DFT results

According to r²SCAN+rVV10, O₄SSn (P1̄, no. 2) has a mean phonon frequency (Sn) of 105 cm-1, a mean phonon frequency (S) of 672 cm-1 and a mean phonon frequency (O) of 486 cm-1. At the r2SCAN level, AsAuO₃ (C2/m, no. 12) shows a mean phonon frequency (Au) of 105 cm-1, a mean phonon frequency (As) of 304 cm-1 and a mean phonon frequency (O) of 505 cm-1.